Simulation summary

DFT (r2SCAN) run on Na2O11Si4Ti (space group I4) finished: crystallographic density Dx = 2.78 g/cc, signed distance to the hull of all other phases (positive above) = 2 meV atom⁻¹, cohesive energy of the solid = 6.09 eV per atom [expt.: Na2O11Si4Ti (narsarsukite, I4/m): density 2.75 g/cm³]
PET-MAD scaled to r2SCAN, in a cluster expansion on structures that the potential relaxed and DFT didn't run on InZr (space group P4/mmm) (remark: or higher) finished: complete disordering temperature (MLIP-based cluster expansion, scaled to DFT) = 4000 K